Computed values

According to r2SCAN meta-GGA, F9Ga2In in P321, trigonal has an average Bader volume of In of 11.8 Å³, an average Bader volume of Ga of 6.4 Å³ and an average Bader volume of F of 14.1 Å³.
According to r2SCAN meta-GGA, ClLiO4 in Pnma, orthorhombic has an average Bader volume of Li of 3.3 Å³, an average Bader volume of Cl of 5.1 Å³ and an average Bader volume of O of 15.4 Å³.
According to r2SCAN meta-GGA, InMgSn6 in P4/mmm, tetragonal has an average Bader volume of Mg of 8.3 Å³, an average Bader volume of In of 25.2 Å³ and an average Bader volume of Sn of 29.5 Å³.
According to r2SCAN meta-GGA, Gd5Rh3 in P63/mcm, hexagonal has an average Bader volume of Gd of 20.3 Å³ and an average Bader volume of Rh of 29.7 Å³.
According to r2SCAN meta-GGA, Y4Zr2Sn3N3 in C2/c has an average Bader volume of Y of 15.3 Å³, an average Bader volume of Zr of 15.5 Å³, an average Bader volume of Sn of 32.4 Å³ and an average Bader volume of N of 15.1 Å³.
According to r2SCAN meta-GGA, NpO4Tl in C2/c, monoclinic has an average Bader volume of Tl of 28.1 Å³, an average Bader volume of Np of 13.7 Å³ and an average Bader volume of O of 15.1 Å³.
At the r2SCAN meta-GGA level, Mn3SiZr2 in P63/mmc, hexagonal shows an average Bader volume of Zr of 15.6 Å³, an average Bader volume of Mn of 15.5 Å³ and an average Bader volume of Si of 19.6 Å³.
According to r2SCAN+rVV10, AgPu2RbTe4 in Cmcm, orthorhombic has an average Bader volume of Rb of 28.2 Å³, an average Bader volume of Ag of 22.7 Å³, an average Bader volume of Pu of 23.5 Å³ and an average Bader volume of Te of 44.0 Å³.
At the r2SCAN meta-GGA level, B2Fe3Ni in Fmm2, orthorhombic shows an average Bader volume of Fe of 9.5 Å³, an average Bader volume of Ni of 10.0 Å³ and an average Bader volume of B of 7.7 Å³.
According to r2SCAN+rVV10, C19H13ClN2 in P-1, triclinic has an average Bader volume of C of 10.1 Å³, an average Bader volume of H of 6.6 Å³, an average Bader volume of N of 16.6 Å³ and an average Bader volume of Cl of 31.4 Å³.
According to r2SCAN meta-GGA, NiSiY2 in Amm2, orthorhombic has an average Bader volume of Y of 17.0 Å³, an average Bader volume of Ni of 24.5 Å³ and an average Bader volume of Si of 27.1 Å³.
At the r2SCAN meta-GGA level, Ca2NiZn7 in P-4m2, tetragonal shows an average Bader volume of Ca of 14.2 Å³, an average Bader volume of Ni of 17.7 Å³ and an average Bader volume of Zn of 18.9 Å³.